Relaxed structures from a DFT study of these cases:
- tetrakis(dimethylamido)hafnium adsorbed on a full inhibitor layer of (dimethylamino)trimethylsilane (bound by SiMe3(NMe2) → SiC5H14N* + ½ H2; 1.9 per nm²) on bare Ir(111)
- the reaction Hf(NMe2)4 → C8H23HfN4* + H* (by C-H scission; Hf(NMe2)4 = tetrakis(dimethylamido)hafnium) at a full inhibitor layer of (dimethylamino)trimethylsilane (bound by SiMe3(NMe2) → SiC5H14N* + ½ H2; 1.9 per nm²) on bare Ir(111)
- the reaction [C5H14NSi]* + Hf(NMe2)4 → NMe2* + [C5H14NSi]Hf(NMe2)3* (Hf(NMe2)4 = tetrakis(dimethylamido)hafnium) at a full inhibitor layer of (dimethylamino)trimethylsilane (bound by SiMe3(NMe2) → SiC5H14N* + ½ H2; 1.9 per nm²) on bare Ir(111)
- tetrakis(dimethylamido)hafnium adsorbed on a full inhibitor layer of (dimethylamino)trimethylsilane (bound by SiMe3(NMe2) → SiC5H14N* + ½ H2; 1.9 per nm²), less one molecule per cell, on bare Ir(111)
- the reaction Hf(NMe2)4 → C8H23HfN4* + H* (by C-H scission; Hf(NMe2)4 = tetrakis(dimethylamido)hafnium) at a full inhibitor layer of (dimethylamino)trimethylsilane (bound by SiMe3(NMe2) → SiC5H14N* + ½ H2; 1.9 per nm²), less one molecule per cell, on bare Ir(111)

They can include metastable forms and reference structures, such as a clean host or a free molecule. Learned potentials proposed many of the starting structures, and made any amorphous part.

A slab (C18H52HfIr100N6Si2), relaxed in r2SCAN+rVV10 with the first 50 atoms held:
179
Lattice="13.5546 0 0 -6.7773 11.7386 0 0 0 27.5" pbc="T T F"
Ir 0 1.565 6
Ir 2.711 1.565 6
Ir 5.422 1.565 6
Ir 8.133 1.565 6
Ir 10.844 1.565 6
Ir -1.355 3.913 6
Ir 1.356 3.913 6
Ir 4.066 3.913 6
Ir 6.777 3.913 6
Ir 9.488 3.913 6
Ir -2.711 6.261 6
Ir 0 6.261 6
Ir 2.711 6.261 6
Ir 5.422 6.261 6
Ir 8.133 6.261 6
Ir -4.066 8.608 6
Ir -1.355 8.608 6
Ir 1.356 8.608 6
Ir 4.066 8.608 6
Ir 6.777 8.608 6
Ir -5.422 10.956 6
Ir -2.711 10.956 6
Ir 0 10.956 6
Ir 2.711 10.956 6
Ir 5.422 10.956 6
Ir 1.355 0.783 8.213
Ir 4.066 0.783 8.213
Ir 6.777 0.783 8.213
Ir 9.488 0.783 8.213
Ir 12.199 0.783 8.213
Ir 0 3.13 8.213
Ir 2.711 3.13 8.213
Ir 5.422 3.13 8.213
Ir 8.133 3.13 8.213
Ir 10.844 3.13 8.213
Ir -1.356 5.478 8.213
Ir 1.355 5.478 8.213
Ir 4.066 5.478 8.213
Ir 6.777 5.478 8.213
Ir 9.488 5.478 8.213
Ir -2.711 7.826 8.213
Ir 0 7.826 8.213
Ir 2.711 7.826 8.213
Ir 5.422 7.826 8.213
Ir 8.133 7.826 8.213
Ir -4.066 10.174 8.213
Ir -1.355 10.174 8.213
Ir 1.355 10.174 8.213
Ir 4.066 10.174 8.213
Ir 6.777 10.174 8.213
Ir 0 0.006 10.379
Ir 2.718 0.013 10.388
Ir 5.428 0.002 10.425
Ir 10.843 0.011 10.397
Ir 1.377 2.337 10.425
Ir 4.063 2.336 10.415
Ir 6.782 2.345 10.38
Ir 9.498 2.339 10.403
Ir -1.357 2.362 10.439
Ir -2.702 4.684 10.4
Ir -0.01 4.679 10.413
Ir 2.721 4.695 10.392
Ir 5.42 4.714 10.419
Ir 8.131 4.688 10.386
Ir -4.065 7.044 10.377
Ir -1.348 7.044 10.375
Ir 1.366 7.044 10.378
Ir 4.079 7.049 10.435
Ir 6.766 7.04 10.389
Ir -5.424 9.394 10.374
Ir -2.702 9.385 10.355
Ir 0.004 9.407 10.403
Ir 2.719 9.392 10.402
Ir 5.411 9.388 10.394
Ir 1.343 11.73 10.41
Ir 9.474 3.915 12.549
Ir -2.723 6.284 12.534
Ir 0.017 6.274 12.547
Ir 8.15 6.251 12.533
Ir -4.069 8.605 12.543
Ir -1.377 8.589 12.54
Ir 1.357 8.591 12.543
Ir 6.797 8.626 12.528
Ir -5.431 10.948 12.54
Ir 2.705 10.963 12.537
Ir 5.435 10.965 12.535
Ir 0.015 1.564 12.554
Ir 5.442 1.583 12.608
Ir 8.121 1.58 12.554
Ir 1.37 3.92 12.557
Ir 4.067 3.909 12.565
Ir 6.777 3.9 12.559
Ir 2.694 6.252 12.563
Ir -2.736 10.907 12.561
Ir 2.715 1.536 12.741
Ir 10.849 1.556 12.697
Ir -1.366 3.958 12.717
Ir 5.45 6.272 12.715
Ir 4.066 8.639 12.674
Ir -0.001 10.939 12.727
C 11.061 1.396 14.794
C 4.112 8.939 14.767
N 2.829 1.274 14.866
H 8.937 4.28 14.94
H 7.797 6.603 14.908
H 1.045 8.989 14.942
H -4.454 9.393 14.944
N 0.008 10.843 14.864
H 12.021 0.917 15.029
N -1.442 4.197 15.002
H 0.613 4.622 15.05
H 2.609 5.699 14.963
H -2.77 5.863 14.987
N 5.684 6.442 14.987
H 6.947 8.156 15.021
H 4.925 9.63 15.025
H -5.248 11.352 15.042
H 7.904 0.887 15.076
H -1.048 6.268 15.125
H -0.716 8.86 15.095
H 3.189 9.425 15.1
Hf -2.121 11.611 15.137
H 10.297 0.722 15.191
H 0.727 1.157 15.232
H 3.994 2.96 15.228
H 2.269 3.293 15.224
H 6.585 4.546 15.168
H 2.07 11.137 15.177
H 0.199 2.931 15.362
H 4.828 4.562 15.354
C -1.82 5.56 15.439
C 6.943 7.117 15.37
C 0.146 9.472 15.37
C 1.657 0.619 15.455
C 3.025 2.567 15.526
C 1.113 11.6 15.452
C -0.095 3.958 15.551
C 5.74 5.1 15.586
H 6.423 2.291 15.72
Si 10.952 2.978 15.719
Si 4.304 7.387 15.723
C 9.273 3.771 15.851
C 2.81 6.284 15.869
H -3.66 8.111 15.858
C -3.997 9.158 15.909
H 8.539 2.992 16.068
H 1.924 6.899 16.056
N -2.895 10.047 16.206
H 1.779 0.545 16.545
H -1.913 5.594 16.534
H 7.068 7.094 16.459
H 0.256 9.486 16.462
H 1.02 11.607 16.546
H 3.003 2.45 16.616
H -0.069 4.157 16.629
C 6.086 2.107 16.745
H 9.253 4.494 16.673
H 5.867 5.173 16.675
H 2.923 5.587 16.706
H -4.777 9.22 16.686
N 5.185 0.983 16.807
H 5.586 3.022 17.097
H -1.885 8.563 17.319
H 6.975 1.968 17.382
C -2.259 9.593 17.432
C 11.487 2.669 17.498
C 4.779 7.814 17.494
H -1.126 2.12 17.569
H 5.565 8.57 17.553
H -1.42 10.229 17.713
H 10.714 2.054 17.97
H 3.89 8.234 17.976
C 4.576 0.922 18.118
H -1.978 3.582 18.092
H 5.086 6.95 18.09
H 3.784 0.175 18.155
H -2.973 9.586 18.27
H 4.133 1.893 18.393
H 5.311 0.682 18.904

A slab (C18H52HfIr100N6Si2), relaxed in r2SCAN+rVV10 with the first 50 atoms held:
179
Lattice="13.5546 0 0 -6.7773 11.7386 0 0 0 27.5" pbc="T T F"
Ir 0 1.565 6
Ir 2.711 1.565 6
Ir 5.422 1.565 6
Ir 8.133 1.565 6
Ir 10.844 1.565 6
Ir -1.355 3.913 6
Ir 1.356 3.913 6
Ir 4.066 3.913 6
Ir 6.777 3.913 6
Ir 9.488 3.913 6
Ir -2.711 6.261 6
Ir 0 6.261 6
Ir 2.711 6.261 6
Ir 5.422 6.261 6
Ir 8.133 6.261 6
Ir -4.066 8.608 6
Ir -1.355 8.608 6
Ir 1.356 8.608 6
Ir 4.066 8.608 6
Ir 6.777 8.608 6
Ir -5.422 10.956 6
Ir -2.711 10.956 6
Ir 0 10.956 6
Ir 2.711 10.956 6
Ir 5.422 10.956 6
Ir 1.355 0.783 8.213
Ir 4.066 0.783 8.213
Ir 6.777 0.783 8.213
Ir 9.488 0.783 8.213
Ir 12.199 0.783 8.213
Ir 0 3.13 8.213
Ir 2.711 3.13 8.213
Ir 5.422 3.13 8.213
Ir 8.133 3.13 8.213
Ir 10.844 3.13 8.213
Ir -1.356 5.478 8.213
Ir 1.355 5.478 8.213
Ir 4.066 5.478 8.213
Ir 6.777 5.478 8.213
Ir 9.488 5.478 8.213
Ir -2.711 7.826 8.213
Ir 0 7.826 8.213
Ir 2.711 7.826 8.213
Ir 5.422 7.826 8.213
Ir 8.133 7.826 8.213
Ir -4.066 10.174 8.213
Ir -1.355 10.174 8.213
Ir 1.355 10.174 8.213
Ir 4.066 10.174 8.213
Ir 6.777 10.174 8.213
Ir 0 0.006 10.379
Ir 2.718 0.013 10.387
Ir 5.429 0.002 10.425
Ir 10.843 0.011 10.396
Ir 1.377 2.337 10.426
Ir 4.063 2.336 10.415
Ir 6.782 2.344 10.38
Ir 9.498 2.339 10.403
Ir -1.357 2.361 10.439
Ir -2.702 4.684 10.4
Ir -0.01 4.679 10.413
Ir 2.721 4.695 10.392
Ir 5.42 4.714 10.419
Ir 8.131 4.689 10.386
Ir -4.065 7.044 10.376
Ir -1.349 7.044 10.375
Ir 1.366 7.044 10.378
Ir 4.079 7.049 10.435
Ir 6.766 7.04 10.389
Ir -5.424 9.394 10.374
Ir -2.702 9.386 10.355
Ir 0.004 9.406 10.403
Ir 2.719 9.392 10.402
Ir 5.411 9.388 10.394
Ir 1.343 11.73 10.41
Ir 9.474 3.915 12.549
Ir -2.722 6.284 12.535
Ir 0.016 6.274 12.548
Ir 8.151 6.251 12.533
Ir -4.07 8.604 12.543
Ir -1.378 8.591 12.542
Ir 1.357 8.59 12.543
Ir 6.796 8.625 12.529
Ir -5.431 10.946 12.54
Ir 2.705 10.963 12.537
Ir 5.435 10.965 12.535
Ir 0.015 1.563 12.553
Ir 5.443 1.582 12.606
Ir 8.121 1.58 12.555
Ir 1.37 3.921 12.557
Ir 4.068 3.909 12.564
Ir 6.777 3.901 12.559
Ir 2.695 6.251 12.562
Ir -2.736 10.908 12.561
Ir 2.715 1.536 12.736
Ir 10.849 1.556 12.697
Ir -1.365 3.957 12.718
Ir 5.45 6.272 12.715
Ir 4.066 8.639 12.674
Ir -0.001 10.939 12.727
C 11.062 1.394 14.793
C 4.112 8.938 14.767
N 2.836 1.266 14.861
H 8.934 4.268 14.941
H 7.796 6.602 14.908
H 1.053 8.987 14.934
N 0.011 10.837 14.865
H 12.02 0.912 15.028
N -1.44 4.195 15.004
H 0.615 4.622 15.05
H 2.612 5.695 14.96
H -2.771 5.858 14.996
N 5.682 6.439 14.987
H 6.945 8.154 15.024
H -4.473 9.391 14.96
H 4.926 9.628 15.026
H -5.246 11.347 15.04
H 7.902 0.884 15.078
H -1.049 6.267 15.125
H -0.706 8.852 15.096
H 3.19 9.425 15.1
Hf -2.12 11.593 15.139
H 10.296 0.722 15.189
H 0.732 1.155 15.218
H 4.004 2.949 15.224
H 2.279 3.286 15.219
H 6.581 4.542 15.166
H 2.072 11.136 15.178
C 1.66 0.616 15.449
H 0.203 2.93 15.361
H 4.825 4.56 15.355
C -1.818 5.557 15.443
C 6.941 7.115 15.371
C 0.156 9.466 15.368
C 3.034 2.558 15.521
C 1.113 11.597 15.453
C -0.092 3.956 15.552
C 5.737 5.097 15.586
H 6.425 2.285 15.721
Si 10.955 2.975 15.721
Si 4.303 7.385 15.722
H -3.666 8.098 15.846
C 9.275 3.766 15.855
C 2.807 6.284 15.865
C -4.002 9.145 15.916
H 1.921 6.899 16.044
H 8.544 2.987 16.079
N -2.897 10.03 16.208
H 1.776 0.547 16.54
H -1.906 5.591 16.539
H 7.067 7.089 16.46
H 0.272 9.479 16.459
H 1.02 11.603 16.548
H 3.011 2.441 16.611
H -0.064 4.154 16.63
C 6.086 2.098 16.745
H 9.256 4.493 16.672
H 5.867 5.17 16.674
H 2.916 5.59 16.705
H -4.771 9.196 16.705
N 5.187 0.972 16.802
H 5.585 3.011 17.099
H -1.876 8.542 17.305
H 6.975 1.958 17.383
C -2.251 9.57 17.427
C 11.491 2.661 17.498
C 4.778 7.812 17.493
H -1.121 2.114 17.567
H 5.566 8.564 17.553
H -1.411 10.206 17.704
H 10.72 2.042 17.968
H 3.89 8.236 17.974
H 3.783 0.16 18.146
C 4.577 0.905 18.113
H -1.976 3.572 18.096
H 5.079 6.947 18.09
H -2.959 9.558 18.27
H 4.137 1.876 18.394
H 5.311 0.659 18.898

A slab (C18H52HfIr100N6Si2), relaxed in r2SCAN+rVV10 with the first 50 atoms held:
179
Lattice="13.5546 0 0 -6.7773 11.7386 0 0 0 27.5" pbc="T T F"
Ir 0 1.565 6
Ir 2.711 1.565 6
Ir 5.422 1.565 6
Ir 8.133 1.565 6
Ir 10.844 1.565 6
Ir -1.355 3.913 6
Ir 1.356 3.913 6
Ir 4.066 3.913 6
Ir 6.777 3.913 6
Ir 9.488 3.913 6
Ir -2.711 6.261 6
Ir 0 6.261 6
Ir 2.711 6.261 6
Ir 5.422 6.261 6
Ir 8.133 6.261 6
Ir -4.066 8.608 6
Ir -1.355 8.608 6
Ir 1.356 8.608 6
Ir 4.066 8.608 6
Ir 6.777 8.608 6
Ir -5.422 10.956 6
Ir -2.711 10.956 6
Ir 0 10.956 6
Ir 2.711 10.956 6
Ir 5.422 10.956 6
Ir 1.355 0.783 8.213
Ir 4.066 0.783 8.213
Ir 6.777 0.783 8.213
Ir 9.488 0.783 8.213
Ir 12.199 0.783 8.213
Ir 0 3.13 8.213
Ir 2.711 3.13 8.213
Ir 5.422 3.13 8.213
Ir 8.133 3.13 8.213
Ir 10.844 3.13 8.213
Ir -1.356 5.478 8.213
Ir 1.355 5.478 8.213
Ir 4.066 5.478 8.213
Ir 6.777 5.478 8.213
Ir 9.488 5.478 8.213
Ir -2.711 7.826 8.213
Ir 0 7.826 8.213
Ir 2.711 7.826 8.213
Ir 5.422 7.826 8.213
Ir 8.133 7.826 8.213
Ir -4.066 10.174 8.213
Ir -1.355 10.174 8.213
Ir 1.355 10.174 8.213
Ir 4.066 10.174 8.213
Ir 6.777 10.174 8.213
Ir 0.001 0 10.382
Ir 2.712 0.009 10.373
Ir 5.432 0.002 10.416
Ir 10.843 0.009 10.393
Ir 1.374 2.337 10.42
Ir 4.062 2.335 10.412
Ir 6.783 2.344 10.378
Ir 9.498 2.341 10.402
Ir -1.36 2.361 10.431
Ir -2.704 4.692 10.399
Ir -0.014 4.681 10.412
Ir 2.72 4.695 10.389
Ir 5.421 4.713 10.414
Ir 8.133 4.695 10.39
Ir -1.357 7.047 10.379
Ir 1.364 7.043 10.376
Ir 4.08 7.049 10.432
Ir 6.771 7.041 10.395
Ir -4.066 7.058 10.397
Ir -5.41 9.383 10.392
Ir -2.709 9.375 10.37
Ir 0.003 9.403 10.399
Ir 2.72 9.392 10.4
Ir 5.419 9.387 10.4
Ir 1.343 11.731 10.407
Ir 0.007 1.57 12.548
Ir 8.128 6.245 12.546
Ir 0.028 6.263 12.548
Ir 1.356 8.59 12.541
Ir 6.792 8.612 12.536
Ir -2.737 10.942 12.509
Ir -5.436 10.962 12.531
Ir 2.705 10.961 12.538
Ir 5.426 10.969 12.533
Ir 5.439 1.581 12.611
Ir 8.118 1.581 12.551
Ir 1.366 3.918 12.555
Ir 4.06 3.907 12.559
Ir 6.778 3.902 12.557
Ir 9.472 3.915 12.551
Ir -2.727 6.247 12.552
Ir 2.693 6.251 12.559
Ir -1.33 8.606 12.554
Ir 2.705 1.545 12.732
Ir 10.845 1.551 12.692
Ir -1.372 3.956 12.715
Ir 5.434 6.259 12.716
Ir 4.071 8.639 12.677
Ir 0.002 10.944 12.728
Ir -4.097 8.672 12.816
H -2.647 7.8 13.562
N 2.808 1.242 14.847
C 11.063 1.356 14.786
C 4.141 8.922 14.771
H 7.728 6.424 14.92
C -4.163 9.003 14.925
N -0.02 10.866 14.866
H 12.025 0.879 15.014
N -1.452 4.154 15.024
H 8.883 4.165 14.971
H 2.52 5.732 14.959
N 5.615 6.353 14.995
H 4.987 9.575 15.027
H -5.303 11.347 14.99
H 7.816 0.947 15.071
H 0.6 4.596 15.062
H -2.795 5.802 15.077
H 6.937 8.003 15.077
H -0.654 8.853 15.093
H 1.101 9.074 15.065
H -5.149 9.441 15.123
H 3.244 9.452 15.111
Hf -2.186 11.535 15.058
H 10.303 0.673 15.175
H 0.711 1.161 15.247
H 6.415 4.407 15.16
H -1.073 6.226 15.16
H 2.023 11.223 15.201
H 0.206 2.895 15.329
H 4.037 2.858 15.27
H 2.328 3.275 15.254
H 4.657 4.519 15.312
C 1.633 0.596 15.433
C 6.897 6.961 15.4
H -4.165 7.993 15.355
C 0.152 9.514 15.415
C 3.047 2.505 15.544
C -1.828 5.507 15.491
C 1.051 11.664 15.459
C -0.097 3.912 15.553
C 5.592 4.999 15.573
N -3.123 9.784 15.57
Si 10.948 2.924 15.731
Si 4.272 7.359 15.723
C 9.255 3.692 15.887
C 2.735 6.314 15.863
H 6.218 2.115 16.001
H 1.87 6.961 16.038
H 8.542 2.904 16.149
H 1.77 0.483 16.518
H 7.024 6.903 16.487
H 0.177 9.563 16.513
H 3.007 2.357 16.63
H -0.06 4.081 16.636
H -1.88 5.524 16.589
H -2.319 8.139 16.635
H 0.947 11.677 16.552
H 9.242 4.436 16.689
H 5.699 5.045 16.666
H 2.818 5.619 16.705
C -2.72 9.148 16.819
N 4.977 0.675 16.909
C 5.825 1.844 16.988
H -1.94 9.722 17.323
H 5.267 2.717 17.363
C 11.496 2.596 17.503
C 4.761 7.763 17.496
H -3.565 9.045 17.515
H -1.112 2.054 17.56
H 5.58 8.482 17.557
H 6.684 1.698 17.662
H 10.732 1.967 17.971
H 3.891 8.221 17.977
H -1.973 3.501 18.11
H 5.027 6.885 18.09
H -3.193 11.385 18.109
C 4.319 0.45 18.176
H 3.789 1.354 18.52
H 5.036 0.187 18.972

A slab (C18H52HfIr100N6Si2), relaxed in r2SCAN+rVV10 with the first 50 atoms held:
179
Lattice="13.5546 0 0 -6.7773 11.7386 0 0 0 27.5" pbc="T T F"
Ir 0 1.565 6
Ir 2.711 1.565 6
Ir 5.422 1.565 6
Ir 8.133 1.565 6
Ir 10.844 1.565 6
Ir -1.355 3.913 6
Ir 1.356 3.913 6
Ir 4.066 3.913 6
Ir 6.777 3.913 6
Ir 9.488 3.913 6
Ir -2.711 6.261 6
Ir 0 6.261 6
Ir 2.711 6.261 6
Ir 5.422 6.261 6
Ir 8.133 6.261 6
Ir -4.066 8.608 6
Ir -1.355 8.608 6
Ir 1.356 8.608 6
Ir 4.066 8.608 6
Ir 6.777 8.608 6
Ir -5.422 10.956 6
Ir -2.711 10.956 6
Ir 0 10.956 6
Ir 2.711 10.956 6
Ir 5.422 10.956 6
Ir 1.355 0.783 8.213
Ir 4.066 0.783 8.213
Ir 6.777 0.783 8.213
Ir 9.488 0.783 8.213
Ir 12.199 0.783 8.213
Ir 0 3.13 8.213
Ir 2.711 3.13 8.213
Ir 5.422 3.13 8.213
Ir 8.133 3.13 8.213
Ir 10.844 3.13 8.213
Ir -1.356 5.478 8.213
Ir 1.355 5.478 8.213
Ir 4.066 5.478 8.213
Ir 6.777 5.478 8.213
Ir 9.488 5.478 8.213
Ir -2.711 7.826 8.213
Ir 0 7.826 8.213
Ir 2.711 7.826 8.213
Ir 5.422 7.826 8.213
Ir 8.133 7.826 8.213
Ir -4.066 10.174 8.213
Ir -1.355 10.174 8.213
Ir 1.355 10.174 8.213
Ir 4.066 10.174 8.213
Ir 6.777 10.174 8.213
Ir 0 0.001 10.378
Ir 2.713 0.01 10.373
Ir 5.432 0 10.419
Ir 10.842 0.01 10.394
Ir 1.375 2.337 10.42
Ir 4.062 2.335 10.41
Ir 6.784 2.345 10.376
Ir 9.498 2.341 10.4
Ir -1.361 2.362 10.431
Ir -2.705 4.692 10.405
Ir -0.014 4.684 10.41
Ir 2.72 4.697 10.389
Ir 5.42 4.712 10.414
Ir 8.133 4.695 10.389
Ir -1.352 7.046 10.382
Ir 1.364 7.043 10.379
Ir 4.08 7.048 10.432
Ir 6.771 7.041 10.394
Ir -4.065 7.058 10.397
Ir -5.412 9.384 10.394
Ir -2.705 9.373 10.364
Ir 0.003 9.402 10.415
Ir 2.718 9.387 10.398
Ir 5.419 9.387 10.397
Ir 1.344 11.73 10.406
Ir 0.01 1.566 12.546
Ir 8.12 1.582 12.549
Ir -2.736 6.281 12.54
Ir 8.143 6.251 12.541
Ir 6.791 8.616 12.533
Ir -2.736 10.932 12.505
Ir -5.442 10.96 12.529
Ir 2.701 10.96 12.536
Ir 5.434 10.967 12.532
Ir 5.439 1.584 12.608
Ir 1.368 3.92 12.553
Ir 4.063 3.904 12.558
Ir 6.777 3.904 12.556
Ir 9.472 3.912 12.552
Ir 0.021 6.232 12.571
Ir 2.709 6.244 12.559
Ir -1.396 8.609 12.564
Ir 1.397 8.612 12.562
Ir 2.703 1.541 12.723
Ir 10.846 1.553 12.693
Ir -1.38 3.953 12.716
Ir 5.442 6.26 12.715
Ir -4.051 8.644 12.741
Ir 4.077 8.639 12.673
Ir 0.004 10.959 12.738
H -0.005 7.757 13.542
N 2.81 1.223 14.833
C 11.087 1.357 14.784
C -4.001 8.885 14.85
C 4.158 8.93 14.767
H 2.501 5.764 14.941
H 7.737 6.429 14.919
N 0.009 10.942 14.886
H 12.071 0.92 15.002
H 7.824 1.047 15.008
H 8.831 4.091 14.962
N -1.475 4.157 15.015
H -2.827 5.797 15.006
N 5.622 6.355 14.991
H 5.011 9.573 15.02
H -5.262 11.291 14.97
Hf -2.165 11.535 15.045
H 0.577 4.604 15.062
H 6.941 8.007 15.066
H -5.012 9.222 15.116
H 3.267 9.47 15.107
H 10.363 0.64 15.179
H 0.713 1.094 15.225
H 2.283 3.244 15.238
H 6.421 4.41 15.161
H -1.112 6.231 15.163
H -3.89 7.861 15.233
H -0.591 8.938 15.236
H 1.163 9.189 15.195
H 2.045 11.336 15.194
H 4 2.866 15.268
H 4.663 4.521 15.309
C 7.848 0.041 15.438
C 1.647 0.548 15.413
H 0.183 2.907 15.363
C 6.903 6.966 15.395
C 3.016 2.49 15.534
C -1.875 5.509 15.463
C 0.205 9.626 15.513
N -3.025 9.735 15.518
C -0.123 3.929 15.561
C 5.597 5.003 15.572
Si 10.936 2.92 15.73
Si 4.278 7.364 15.717
C 9.236 3.671 15.89
C 2.735 6.329 15.852
H 6.198 2.122 16.019
H 1.879 6.98 16.052
H 8.545 2.887 16.215
H 7.75 0.1 16.529
H 1.782 0.436 16.498
H 7.029 6.915 16.483
H 2.97 2.34 16.619
H -0.097 4.12 16.64
H -1.978 5.531 16.557
H 0.222 9.746 16.605
H 9.232 4.454 16.654
H 5.702 5.049 16.665
H 2.821 5.616 16.679
H -2.265 8.156 16.702
C -2.695 9.162 16.818
N 4.947 0.678 16.912
C 5.782 1.856 16.998
H 5.206 2.727 17.351
H -1.963 9.772 17.35
C 11.485 2.605 17.504
C 4.763 7.764 17.492
H -3.585 9.067 17.458
H -1.117 2.075 17.565
H 5.582 8.483 17.557
H 6.625 1.728 17.697
H 10.728 1.97 17.974
H 3.891 8.221 17.971
H -1.995 3.514 18.107
H 5.027 6.885 18.086
H -3.25 11.396 18.086
C 4.262 0.46 18.164
H 3.725 1.366 18.494
H 4.959 0.198 18.977

A slab (C10H28Ir100N2Si2), relaxed in r2SCAN+rVV10 with the first 50 atoms held:
142
Lattice="13.5546 0 0 -6.7773 11.7386 0 0 0 25" pbc="T T F"
Ir 0 1.565 6
Ir 2.711 1.565 6
Ir 5.422 1.565 6
Ir 8.133 1.565 6
Ir 10.844 1.565 6
Ir -1.355 3.913 6
Ir 1.356 3.913 6
Ir 4.066 3.913 6
Ir 6.777 3.913 6
Ir 9.488 3.913 6
Ir -2.711 6.261 6
Ir 0 6.261 6
Ir 2.711 6.261 6
Ir 5.422 6.261 6
Ir 8.133 6.261 6
Ir -4.066 8.608 6
Ir -1.355 8.608 6
Ir 1.356 8.608 6
Ir 4.066 8.608 6
Ir 6.777 8.608 6
Ir -5.422 10.956 6
Ir -2.711 10.956 6
Ir 0 10.956 6
Ir 2.711 10.956 6
Ir 5.422 10.956 6
Ir 1.355 0.783 8.213
Ir 4.066 0.783 8.213
Ir 6.777 0.783 8.213
Ir 9.488 0.783 8.213
Ir 12.199 0.783 8.213
Ir 0 3.13 8.213
Ir 2.711 3.13 8.213
Ir 5.422 3.13 8.213
Ir 8.133 3.13 8.213
Ir 10.844 3.13 8.213
Ir -1.356 5.478 8.213
Ir 1.355 5.478 8.213
Ir 4.066 5.478 8.213
Ir 6.777 5.478 8.213
Ir 9.488 5.478 8.213
Ir -2.711 7.826 8.213
Ir 0 7.826 8.213
Ir 2.711 7.826 8.213
Ir 5.422 7.826 8.213
Ir 8.133 7.826 8.213
Ir -4.066 10.174 8.213
Ir -1.355 10.174 8.213
Ir 1.355 10.174 8.213
Ir 4.066 10.174 8.213
Ir 6.777 10.174 8.213
Ir 2.711 0 10.383
Ir 5.421 -0.001 10.387
Ir 10.845 0.007 10.405
Ir 13.55 0 10.383
Ir 1.351 2.348 10.383
Ir 6.78 2.35 10.386
Ir 9.5 2.344 10.406
Ir 4.068 2.351 10.384
Ir 12.191 2.352 10.435
Ir -2.697 4.685 10.417
Ir -0.015 4.687 10.415
Ir 2.715 4.702 10.388
Ir 5.421 4.716 10.415
Ir 8.135 4.693 10.391
Ir -4.065 7.041 10.386
Ir -1.354 7.042 10.38
Ir 1.362 7.044 10.385
Ir 4.075 7.05 10.437
Ir 6.762 7.039 10.406
Ir -2.71 9.393 10.384
Ir 0.004 9.392 10.389
Ir 2.722 9.386 10.408
Ir 5.411 9.385 10.404
Ir 8.127 9.388 10.388
Ir 1.36 11.735 10.383
Ir 0.03 1.551 12.549
Ir 1.374 3.91 12.55
Ir 8.154 6.257 12.548
Ir 2.681 10.958 12.547
Ir 5.448 10.961 12.544
Ir 2.72 1.56 12.56
Ir 5.42 1.564 12.562
Ir 8.108 1.561 12.558
Ir 4.057 3.893 12.558
Ir 6.786 3.897 12.555
Ir 9.477 3.912 12.557
Ir -2.714 6.286 12.554
Ir 0.006 6.279 12.554
Ir 2.692 6.25 12.563
Ir -4.06 8.613 12.562
Ir -1.357 8.615 12.562
Ir 1.334 8.606 12.56
Ir 6.804 8.624 12.55
Ir -5.414 10.957 12.565
Ir -2.711 10.956 12.56
Ir -0.005 10.956 12.564
Ir 10.832 1.539 12.681
Ir -1.35 3.923 12.719
Ir 5.433 6.251 12.716
Ir 4.064 8.634 12.671
C 10.856 1.303 14.78
C 4.097 8.884 14.769
H 0.869 3.906 14.94
H 9.138 4.445 14.908
H 2.377 5.736 14.924
H 7.652 6.255 14.947
N -1.252 3.927 14.972
N 5.532 6.254 14.972
H 4.936 9.534 15.047
H 11.687 0.647 15.064
H 9.936 0.796 15.1
H -0.497 5.896 15.139
H 3.184 9.403 15.09
H 0.126 2.317 15.179
H 6.277 4.282 15.153
H 4.512 4.398 15.17
H -2.264 5.787 15.161
H 6.923 7.855 15.162
C 0.045 3.376 15.436
C 6.832 6.8 15.432
C 5.431 4.877 15.512
C -1.345 5.307 15.505
Si 10.969 2.891 15.701
Si 4.204 7.3 15.698
C 9.399 3.887 15.815
C 2.63 6.312 15.822
H 8.57 3.199 16.01
H 1.802 7.005 15.997
H 0.147 3.507 16.518
H 6.929 6.684 16.517
H 9.457 4.601 16.641
H 5.454 4.899 16.61
H -1.321 5.292 16.602
H 2.681 5.614 16.663
C 11.454 2.528 17.48
C 4.696 7.672 17.475
H 5.538 8.362 17.548
H 12.303 1.848 17.562
H 10.598 2.036 17.951
H 3.837 8.155 17.951
H -1.884 3.424 18.069
H 4.927 6.781 18.063
